Calculated properties

compound  symmetry  system  functional  total energy per atom referenced to zero strain [meV atom⁻¹]  shear component of the stress tensor [GPa]
Ba3ZrTi2O9  P4/mmm  +4.5% shear strain between [100] and [001]  PET-OMat-S (machine-learned potential)  9.059  4.673